Calculated properties

We ran DFT-PBEsol on neutral palladium on the magnesium site (Pd_Mg) in Mg2Sc3Pd3 (P6_3/mcm, No. 193) (relative to the pure elements, supercell of 32 atoms) and found that its E_f is -0.5 eV.
When a neutral scandium-site vacancy (V_Sc) (next to 4 Hf, 4 Mg and 4 Sc) in Mg3Sc4Hf (P4/mmm, No. 123) (relative to the pure elements, supercell of 32 atoms) is calculated with r²SCAN-L (remark: doubtful: it includes the strain energy of another functional's geometry), the E_f is 2.2 eV.